DFT results

At the rev-vdW-DF2 level, CaIrGaSn [Cmc2₁, orthorhombic] (at p = 1 GPa) shows a mean density of states in a window of roughly ±0.2 eV centred on EF of 0.474 states/eV per atom.
According to r²SCAN, PtRuCu2Al6 [P3m1] has a mean density of states in a window of roughly ±0.2 eV centred on EF of 0.237 states/eV per atom.
At the LDA level, Mg₂ZnTe₃ [Immm, orthorhombic] shows a mean density of states in a window of roughly ±0.2 eV centred on EF of 0.289 states/eV per atom.
At the vdW-DF2 level, TiWRu3Al3 [Pmm2] shows a mean density of states in a window of roughly ±0.2 eV centred on EF of 0.747 states/eV per atom.